r2SCAN run on ZnScCrS4 (Imma) finished: gravimetric heat capacity at constant volume (298 K) = 0.535 J g⁻¹ K⁻¹
r2SCAN run on KBi2CuS4 (Cmc21) finished: gravimetric heat capacity at constant volume (298 K) = 0.293 J g⁻¹ K⁻¹
r2SCAN+rVV10 run on Cs3In2Br9 (P6_3/mmc) finished: gravimetric heat capacity at constant volume (298 K) = 0.254 J g⁻¹ K⁻¹
r2SCAN run on YMoN3 (P2_1/m) finished: gravimetric heat capacity at constant volume (298 K) = 0.402 J g⁻¹ K⁻¹
r2SCAN+U run on SrMgCo(PO4)2 (P-1) finished: gravimetric heat capacity at constant volume (298 K) = 0.608 J g⁻¹ K⁻¹
r2SCAN+U run on MnTi2O5 (C2/c) finished: gravimetric heat capacity at constant volume (298 K) = 0.657 J g⁻¹ K⁻¹
r2SCAN+U run on ZnNi4O5 (Immm) finished: gravimetric heat capacity at constant volume (298 K) = 0.535 J g⁻¹ K⁻¹
r2SCAN run on Sr2CaBN3 (P4/mmm) finished: gravimetric heat capacity at constant volume (298 K) = 0.512 J g⁻¹ K⁻¹